At the DFT-r2SCAN level, Ca2AuGe2 in C2/m shows a density of 6.187 g cm⁻³, an average nearest-neighbour interatomic distance of 2.772 Å, a unit-cell parameter a of 10.73 Å, a length of lattice vector b of 4.462 Å, a c-axis lattice parameter of 10.78 Å and a conventional unit-cell parameter β of 118.5 °.
According to DFT-HSE06, AgNaI₆ in P-1 has a density of 3.973 g cm⁻³, an average nearest-neighbour interatomic distance of 2.762 Å, a unit-cell parameter a of 4.740 Å, a length of lattice vector b of 7.678 Å, a c-axis lattice parameter of 10.43 Å and a ⟨d⟩ from the Ag site to its 4 NNs of 2.690 Å.
According to DFT-r2SCAN, YCd₂SrTe₄ in Imma (Imma configuration, 46% heteroatomic pairs) has a density of 5.884 g cm⁻³, an average nearest-neighbour interatomic distance of 3.125 Å, a unit-cell parameter a of 8.810 Å, a length of lattice vector b of 9.131 Å and a c-axis lattice parameter of 12.79 Å.
According to DFT-r2SCAN, NiPd5Si3 in I-4m2 has a density of 8.407 g cm⁻³, an average nearest-neighbour interatomic distance of 2.414 Å, a unit-cell parameter a of 4.012 Å, a c-axis lattice parameter of 16.57 Å and a ⟨d⟩ from the Ni site to its 4 NNs of 2.381 Å.
According to r²SCAN+rVV10, PbSiC3 in R3m has a density of 7.206 g cm⁻³, an average nearest-neighbour interatomic distance of 1.862 Å, a unit-cell parameter a of 2.894 Å, a c-axis lattice parameter of 51.73 Å and an average Pb-site bond length (first coordination sphere) of 2.591 Å.
According to DFT-PBEsol, Sn₃Np in Pm-3m ((001) in-plane biaxial strain of +1.5%) has a density of 10.20 g cm⁻³, an average nearest-neighbour interatomic distance of 3.229 Å, a shortest Np–X distance (X in the first shell) of 3.229 Å, a distance from Np to its farthest first-shell neighbor of 3.277 Å and a perpendicular strain ε⊥ along the (001) normal of -1.511 %.
According to DFT-HSE06, Mg3NiO4 in Cmmm has a density of 4.408 g cm⁻³, an average nearest-neighbour interatomic distance of 2.091 Å, a unit-cell parameter a of 5.921 Å, a length of lattice vector b of 8.381 Å, a c-axis lattice parameter of 2.970 Å and a ⟨d⟩ from the Ni site to its 6 NNs of 2.105 Å.
At the HSE06+D3 level, C₁₈H₁₀I₂N₂ in P2₁/c shows a density of 2.232 g cm⁻³, an average nearest-neighbour interatomic distance of 1.230 Å, a unit-cell parameter a of 15.69 Å, a length of lattice vector b of 5.814 Å, a c-axis lattice parameter of 8.389 Å and a conventional unit-cell parameter β of 98.88 °.
At the DFT-r2SCAN level, Zr4Au in C2/m shows a density of 8.554 g cm⁻³, an average nearest-neighbour interatomic distance of 2.961 Å, a unit-cell parameter a of 11.00 Å, a length of lattice vector b of 3.298 Å, a c-axis lattice parameter of 7.742 Å and a conventional unit-cell parameter β of 129.0 °.
At the DFT-r2SCAN level, In₄GeSb₂Se in I-42m (remark: doubtful: two programs disagree under PBEsol) shows a density of 5.462 g cm⁻³.
According to DFT-PBEsol, RhHf in P4/mmm has a density of 13.77 g cm⁻³, an average nearest-neighbour interatomic distance of 2.807 Å, a unit-cell parameter a of 3.165 Å, a c-axis lattice parameter of 3.389 Å and a ⟨d⟩ from the Hf site to its 12 NNs of 2.926 Å.
At the DFT-PBEsol level, Ni₂PdPt₂Co₅ in P4/mmm shows a density of 12.65 g cm⁻³, an average nearest-neighbour interatomic distance of 2.508 Å, a unit-cell parameter a of 2.595 Å, a c-axis lattice parameter of 17.71 Å and a ⟨d⟩ from the Co site to its 12 NNs of 2.566 Å.
According to DFT-PBEsol, MnSe₂ in Cmmm has a density of 6.210 g cm⁻³, an average nearest-neighbour interatomic distance of 2.388 Å, a unit-cell parameter a of 7.978 Å, a length of lattice vector b of 7.980 Å, a c-axis lattice parameter of 3.576 Å and a ⟨d⟩ from the Se site to its 3 NNs of 2.394 Å.
According to DFT-r2SCAN, Cd₇MgS₄Se₄ in P3m1 has a density of 4.851 g cm⁻³, an average nearest-neighbour interatomic distance of 2.572 Å, a unit-cell parameter a of 4.237 Å, a c-axis lattice parameter of 27.64 Å and a ⟨d⟩ from the Cd site to its 4 NNs of 2.603 Å.
At the DFT-HSE06 level, RhCuCs₂F₆ in Fm-3m shows a density of 5.548 g cm⁻³, an average nearest-neighbour interatomic distance of 2.254 Å, a unit-cell parameter a of 8.680 Å and a ⟨d⟩ from the Cu site to its 6 NNs of 2.331 Å.
According to DFT-HSE06, WMg₃N₄ in C2/m has a density of 5.385 g cm⁻³, an average nearest-neighbour interatomic distance of 1.955 Å, a unit-cell parameter a of 8.915 Å, a length of lattice vector b of 7.122 Å, a c-axis lattice parameter of 6.076 Å and a conventional unit-cell parameter β of 89.97 °.
According to HSE06+D3, C4H9NO4Se in Pc has a density of 1.897 g cm⁻³, an average nearest-neighbour interatomic distance of 1.152 Å, a unit-cell parameter a of 7.195 Å, a length of lattice vector b of 4.887 Å, a c-axis lattice parameter of 12.02 Å and a conventional unit-cell parameter β of 117.5 °.
At the DFT-PBEsol level, Sn₃Cu₇ in C2/m shows a density of 9.096 g cm⁻³, an average nearest-neighbour interatomic distance of 2.642 Å, a unit-cell parameter a of 14.07 Å, a length of lattice vector b of 3.876 Å, a c-axis lattice parameter of 5.508 Å and a conventional unit-cell parameter β of 103.2 °.
At the DFT-PBEsol level, RhCoMnTa in I-4m2 shows a density of 12.67 g cm⁻³, an average nearest-neighbour interatomic distance of 2.634 Å, a unit-cell parameter a of 3.755 Å, a c-axis lattice parameter of 7.392 Å and a ⟨d⟩ from the Co site to its 12 NNs of 2.641 Å.
According to r²SCAN+rVV10, SnGeS₃ in P-31m has a density of 4.161 g cm⁻³, an average nearest-neighbour interatomic distance of 2.330 Å, a unit-cell parameter a of 6.389 Å, a c-axis lattice parameter of 6.491 Å and an average S-site bond length (first coordination sphere) of 2.220 Å. Experimentally, SnGeS3 (monoclinic, P21/c) has a density of 3.879 g/cm³ (calculated from X-ray cell).
According to DFT-r2SCAN, TiGeO₄ in P-4m2 has a density of 5.176 g cm⁻³, an average nearest-neighbour interatomic distance of 1.845 Å, a unit-cell parameter a of 3.294 Å, a c-axis lattice parameter of 5.456 Å and a ⟨d⟩ from the Ti site to its 4 NNs of 1.851 Å.
According to DFT-r2SCAN, AgGe2As3 in Imm2 has a density of 5.523 g cm⁻³, an average nearest-neighbour interatomic distance of 2.450 Å, a unit-cell parameter a of 4.011 Å, a length of lattice vector b of 12.11 Å, a c-axis lattice parameter of 5.915 Å and a ⟨d⟩ from the Ag site to its 4 NNs of 2.559 Å.
According to DFT-r2SCAN, VSnF₅ in Immm (ferromagnetic (110) planes stacked antiferromagnetically) has a density of 3.880 g cm⁻³ and an average nearest-neighbour interatomic distance of 1.982 Å.
At the DFT-r2SCAN level, SnCd₂GeAs₂Sb₂ in P1 shows a density of 5.614 g cm⁻³, an average nearest-neighbour interatomic distance of 2.583 Å, a unit-cell parameter a of 6.278 Å, a length of lattice vector b of 6.281 Å, a c-axis lattice parameter of 7.461 Å and a ⟨d⟩ from the Ge site to its 4 NNs of 2.561 Å.